With r2SCAN, we obtain for BaAuZn2 (space group R3m) a plasma energy of 5.01 eV, a vF,rms of 7.10 ×10⁵ m/s, a resistivity–mean free path product (ρλ) of 15.8 ×10⁻¹⁶ Ω m², a minimum plasma energy ħω_p of 2.78 eV, a Drude plasma energy (maximum over directions) of 5.82 eV and a product of resistivity and electron mean free path along the most favourable axis of 12.3 ×10⁻¹⁶ Ω m². Calculations on Pu5Si3 (space group I4/mcm) with r2SCAN yield a plasma energy of 1.56 eV, a vF,rms of 1.43 ×10⁵ m/s, a resistivity–mean free path product (ρλ) of 51.2 ×10⁻¹⁶ Ω m², a minimum plasma energy ħω_p of 0.76 eV, a Drude plasma energy (maximum over directions) of 2.47 eV and a product of resistivity and electron mean free path along the most favourable axis of 35.7 ×10⁻¹⁶ Ω m².